According to r²SCAN+rVV10, Ba2HgO3 (space group Immm) (remark: without LO-TO splitting) has a highest phonon wavenumber at q = 0 (without LO–TO splitting) of 438 cm-1.

At the r²SCAN+D4 level, ordered LiI0.5Br0.5 (space group P4mm) (remark: without LO-TO splitting) shows a highest phonon wavenumber at q = 0 (without LO–TO splitting) of 299 cm-1.

According to r²SCAN+D4, Bi2O6Te (space group Cmce) (remark: without LO-TO splitting) has a highest phonon wavenumber at q = 0 (without LO–TO splitting) of 823 cm-1.

According to DFT (r2SCAN), NaBiS2 (space group C2/c) (remark: without LO-TO splitting) has a highest phonon wavenumber at q = 0 (without LO–TO splitting) of 233 cm-1.

At the r²SCAN+rVV10 level, BiNaSe2 (space group I4_1/amd) (remark: without LO-TO splitting) shows a highest phonon wavenumber at q = 0 (without LO–TO splitting) of 192 cm-1.

At the DFT (r2SCAN) level, KAlO2 (potassium aluminate) (space group I-42d) (remark: without LO-TO splitting) shows a highest phonon wavenumber at q = 0 (without LO–TO splitting) of 862 cm-1.

At the hybrid DFT (HSE06) level, La(CN2)F (space group Cmcm) (remark: without LO-TO splitting) shows a highest phonon wavenumber at q = 0 (without LO–TO splitting) of 2106 cm-1.

According to hybrid DFT (HSE06), rhombohedral potassium iodate (remark: without LO-TO splitting) has a highest phonon wavenumber at q = 0 (without LO–TO splitting) of 788 cm-1.

At the hybrid DFT (HSE06) level, rhombohedral AlBiO3 (space group R3c) (remark: without LO-TO splitting) shows a highest phonon wavenumber at q = 0 (without LO–TO splitting) of 755 cm-1.

According to DFT (r2SCAN), PtS (platinum(II) sulfide) (space group P4_2/mmc) (remark: without LO-TO splitting) has a highest phonon wavenumber at q = 0 (without LO–TO splitting) of 474 cm-1.

At the r²SCAN+rVV10 level, CsF4Lu (space group Cmcm) (remark: without LO-TO splitting) shows a highest phonon wavenumber at q = 0 (without LO–TO splitting) of 544 cm-1.

At the DFT (r2SCAN) level, Ca2ScAsO6 (space group P21/c) (remark: without LO-TO splitting) shows a highest phonon wavenumber at q = 0 (without LO–TO splitting) of 784 cm-1.

At the hybrid DFT (HSE06) level, AuO2Y (space group R-3m) (remark: without LO-TO splitting) shows a highest phonon wavenumber at q = 0 (without LO–TO splitting) of 663 cm-1.

At the hybrid DFT (HSE06) level, Li2TiTeO6 (space group Pnn2) (remark: without LO-TO splitting) shows a highest phonon wavenumber at q = 0 (without LO–TO splitting) of 831 cm-1.

According to hybrid DFT (HSE06), Ca2O12Sc6Sr (space group P-3) (remark: without LO-TO splitting) has a highest phonon wavenumber at q = 0 (without LO–TO splitting) of 669 cm-1.

At the DFT (r2SCAN) level, RbAsF6 (rubidium hexafluoroarsenate) (space group R-3) (remark: without LO-TO splitting) shows a highest phonon wavenumber at q = 0 (without LO–TO splitting) of 676 cm-1.

At the DFT (r2SCAN) level, Na2NbWO5N (space group Pc) (remark: without LO-TO splitting) shows a highest phonon wavenumber at q = 0 (without LO–TO splitting) of 1080 cm-1.

At the DFT (r2SCAN) level, BiIrZr (space group F-43m) (remark: without LO-TO splitting) shows a highest phonon wavenumber at q = 0 (without LO–TO splitting) of 182 cm-1.

At the DFT (r2SCAN) level, TaO2F (tantalum dioxyfluoride) (space group P4/mmm) (remark: without LO-TO splitting) shows a highest phonon wavenumber at q = 0 (without LO–TO splitting) of 530 cm-1.

At the DFT (r2SCAN) level, S4ScTa (space group C2) (remark: without LO-TO splitting) shows a highest phonon wavenumber at q = 0 (without LO–TO splitting) of 377 cm-1.

At the DFT (r2SCAN) level, LaTaON2 (lanthanum tantalum oxynitride) (space group Pmc2_1) (remark: without LO-TO splitting) shows a highest phonon wavenumber at q = 0 (without LO–TO splitting) of 925 cm-1.

According to DFT (r2SCAN), ScCuAsCl (space group P-3m1) (remark: without LO-TO splitting) has a highest phonon wavenumber at q = 0 (without LO–TO splitting) of 305 cm-1.

According to DFT (r2SCAN), Ca2SnGeTe4 (space group Cm) (remark: without LO-TO splitting) has a highest phonon wavenumber at q = 0 (without LO–TO splitting) of 172 cm-1.

According to r²SCAN+rVV10, CsSnCl3 (space group R3m) (remark: without LO-TO splitting) has a highest phonon wavenumber at q = 0 (without LO–TO splitting) of 116 cm-1.

According to DFT (r2SCAN), Pb2VO2(SeO3)2Cl (space group P21) (remark: without LO-TO splitting) has a highest phonon wavenumber at q = 0 (without LO–TO splitting) of 946 cm-1.

According to DFT (r2SCAN), AlGaNa2O8Si2 (space group P-4) (remark: without LO-TO splitting) has a highest phonon wavenumber at q = 0 (without LO–TO splitting) of 1043 cm-1.

At the DFT (r2SCAN) level, I2KNaO6 (space group P2_1) (remark: without LO-TO splitting) shows a highest phonon wavenumber at q = 0 (without LO–TO splitting) of 806 cm-1.

At the DFT (r2SCAN) level, Bi2O3 (bismuth oxide) (space group P-3m1) (remark: without LO-TO splitting) shows a highest phonon wavenumber at q = 0 (without LO–TO splitting) of 429 cm-1.

According to DFT (r2SCAN), Y2(CN2)3 (yttrium carbodiimide) (space group C2/m) (remark: without LO-TO splitting) has a highest phonon wavenumber at q = 0 (without LO–TO splitting) of 2087 cm-1.

At the r²SCAN+rVV10 level, ClNbO4 (space group C2) (remark: without LO-TO splitting) shows a highest phonon wavenumber at q = 0 (without LO–TO splitting) of 837 cm-1.

At the r²SCAN+rVV10 level, chalcopyrite cadmium silicon arsenide (remark: without LO-TO splitting) shows a highest phonon wavenumber at q = 0 (without LO–TO splitting) of 390 cm-1.

According to DFT (r2SCAN), CsF3O2W (space group Ima2) (remark: without LO-TO splitting) has a highest phonon wavenumber at q = 0 (without LO–TO splitting) of 1010 cm-1.